Formula, Space group, Theory, Remark, Electron effective mass m* [m0]
Ca2SiF8, C2/m, SCAN+rVV10, -, 0.58
PbCaF4, P4/mmm, WC, doubtful, 0.87
Rb2YScS4, P2/m, r²SCAN, doubtful, 0.68
BeGeN2, I-42d, HSE, -, 0.36
KRbHgTe, F-43m, SCAN, -, 0.38
CsK2Tl3I6, Cm, AM05, -, 0.39
PbBi2S4, R-3m, DFT-LDA, -, 0.19
Sn2PbSi5, Cm, TASK, doubtful, 0.14
AlB2PAs2, Imm2, HSE, -, 0.34
CsBeCl3, Cmc21, EV93, -, 0.48
half-Heusler ZrIrSb, -, mBJ, -, 0.42
ordered SnSi0.5Ge0.5Se3, P21, rVV10, -, 0.78
TlK4CuO2S, P4/mmm, r²SCAN, -, 0.50
La2YScO6, R3, rVV10, -, 0.66
Ba3CdN2O, P4/mmm, GGA-PBEsol, doubtful: the gap is so narrow that the bands may be inverted, 0.46
Sr2ScSbO6, C2/m, TASK, -, 0.57